We ran r²SCAN on the (10-11) surface of hcp Ag (P63/mmc) and found that its surface energy σ is 0.97 J/m^2. In experiments on Ag (Fm-3m), the mean surface energy is 1.13 J/m² (solid-vapor interface).
When the (110) face of Si$_2$ON$_2$ (Cmc2$_1$, #36) is calculated with r²SCAN, the surface energy σ is 2.03 J/m^2.
When the (013) face of vanadium molybdenum silicide (VMo$_2$Si$_6$) (Immm, #71) is calculated with r²SCAN, the surface energy σ is 2.31 J/m^2.
When the (001) face of Ni$_{13}$Pd$_4$PtIn$_6$N$_4$ (Pmm2, #25) is calculated with r²SCAN, the surface energy σ is 0.79 J/m^2.
When the (010) face of intermetallic Co$_2$Ni (Immm, #71) is calculated with r²SCAN, the surface energy σ is 2.62 J/m^2.
We ran r²SCAN on the (10-13) surface of SmZr2N3 (P-3m1) and found that its surface energy σ is 1.64 J/m^2.
We ran r²SCAN on the (001) surface of RbNi18Al12Te2 (P4/mmm) (no spin) and found that its surface energy σ is 0.30 J/m^2.
We ran r²SCAN on the (001) face of intermetallic Er$_5$Pd$_2$Cu$_2$ (I4/mmm, #139) and found that its surface energy σ is 0.86 J/m^2.
We ran r²SCAN on the (0001) surface of MgZr7C4Bi2H4 (R-3m) and found that its surface energy σ is 0.11 J/m^2.
When the (11$\bar{2}$6) face of Y$_4$Te$_3$S$_3$ (R3m, #160) is calculated with r2SCAN+rVV10, the surface energy σ is 0.63 J/m^2.
We ran PBEsol on the (010) face of copper tantalum oxide (Cu$_3$Ta$_2$O$_8$) (P$\bar{1}$, #2) (remark: may be polar) and found that its surface energy σ is 0.70 J/m^2.
We ran r²SCAN on LiAgInAlO4(101) surface (P2_1/m) and found that its surface energy σ is 0.91 J/m^2.
We ran r2SCAN+rVV10 on the (-111) surface of Cs7Zn12GaSe16 (P1) and found that its surface energy σ is 0.37 J/m^2.
We ran r²SCAN on the (100) surface of Pt3Ti2Ta2O12 (Pn-3) and found that its surface energy σ is 2.29 J/m^2.
We ran r²SCAN on the (110) face of bismuth copper chloride (BiCuCl$_4$) (P4$_1$22, #91) and found that its surface energy σ is 0.15 J/m^2.
When the (010) face of intermetallic Zr$_2$TiNi$_2$ (Pnnm, #58) (treated as non-magnetic) is calculated with r²SCAN, the surface energy σ is 2.03 J/m^2.